SrRh2SiGe in I4mm by DFT-HSE06 -> min. optical phonon freq. at Γ (imag. as negative) 130.9 cm^-1
Zr2YSe4 in P2/m by GFN1-xTB (tight binding) (remark: doubtful: it relaxed to a cell whose proportions differ from the given one's by over 8%) -> min. optical phonon freq. at Γ (imag. as negative) 44.58 cm^-1